Calculated properties

rev-vdW-DF2 predicts that the reaction SiH3Cl* → SiH2Cl* + H* on Co/Si-terminated CoSi(100) precovered with 1.9 (Cp) per nm² (1.56 nm² cell) has a Si–H distance in the transition state, breaking bond of 2.61 Å, an absolute value of the transition-state imaginary frequency, frozen slab of 475 1/cm, a transition-state net Bader charge of the adsorbate of -0.37 e and a ZPE(TS) − ZPE(reactant state) of -0.08 eV.
rev-vdW-DF2 gives the reaction SiH3N(CH3)2* → SiH2N(CH3)2* + H* on Si-terminated CoSi2(111) precovered with 3.6 CO per nm² (1.12 nm² cell) a Si–H distance in the transition state, breaking bond of 1.57 Å, an absolute value of the transition-state imaginary frequency, frozen slab of 237 1/cm, a transition-state net Bader charge of the adsorbate of -0.16 e and a ZPE(TS) − ZPE(reactant state) of -0.02 eV.
rev-vdW-DF2 gives the Si3H8* → SiH3SiHSiH3* + H* reaction on tmm-precovered (2.1 tmm/nm²) RuSi(110) of CsCl type with Ru/Si termination (0.97 nm² cell, tmm: trimethylenemethane) (remark: the barrier may be far too high, as the path may not begin at the reactant's lowest pose) a Si–H distance in the transition state, breaking bond of 3.21 Å, an absolute value of the transition-state imaginary frequency, frozen slab of 484 1/cm, a transition-state net Bader charge of the adsorbate of 0.13 e and a ZPE(TS) − ZPE(reactant state) of -0.13 eV.
rev-vdW-DF2 gives the reaction SiH2I2* → SiHI2* + H* on Ni-terminated δ-Ni2Si(100) (axes b < a < c) precovered with 2.9 CH2CHCH2 per nm² (1.05 nm² cell) (remark: the layer rearranges into a higher form than its reference, and a lower one may exist) a Si–H distance in the transition state, breaking bond of 2.44 Å, an absolute value of the transition-state imaginary frequency, frozen slab of 281 1/cm, a transition-state net Bader charge of the adsorbate of -0.16 e and a ZPE(TS) − ZPE(reactant state) of -0.03 eV.
rev-vdW-DF2 predicts that SiH2I2* → SiHI2* + H* on the Si-terminated Mo5Si3(110) surface (remark: it probably has a faster way to split; further bonds break past the saddle) has a Si–H distance in the transition state, breaking bond of 1.99 Å, an absolute value of the transition-state imaginary frequency, frozen slab of 716 1/cm, a transition-state net Bader charge of the adsorbate of -0.71 e and a ZPE(TS) − ZPE(reactant state) of -0.12 eV.
rev-vdW-DF2 predicts that the reaction SiH3N(CH3)2* → SiH2N(CH3)2* + H* on Si-terminated TaSi2(10-12) precovered with 6.5 I per nm² (1.53 nm² cell) (remark: the surface itself rearranges; the search may have missed a lower arrangement of the layer) has a Si–H distance in the transition state, breaking bond of 2.11 Å, an absolute value of the transition-state imaginary frequency, frozen slab of 211 1/cm, a transition-state net Bader charge of the adsorbate of -0.93 e and a ZPE(TS) − ZPE(reactant state) of 0.00 eV.
rev-vdW-DF2 gives SiH3Cl(ads) → SiH2Cl(ads) + H(ads) on Ti5Si3(0001) with mixed Si/Ti termination (remark: the saddle has no imaginary mode on a rigid slab; the program warned about an electronic state; the barrier may be too low, as DFT didn't follow the whole path; it probably has a faster way to split) a Si–H distance in the transition state, breaking bond of 2.16 Å, a transition-state net Bader charge of the adsorbate of -1.24 e and a ZPE(TS) − ZPE(reactant state) of -0.07 eV.
rev-vdW-DF2 gives the reaction SiH* → H* + Si* on Si-terminated Mo3Si(110) precovered with 4.4 Cl per nm² (1.35 nm² cell) a Si–H distance in the transition state, breaking bond of 2.33 Å, an absolute value of the transition-state imaginary frequency, frozen slab of 545 1/cm, a transition-state net Bader charge of the adsorbate of -0.26 e and a ZPE(TS) − ZPE(reactant state) of -0.07 eV.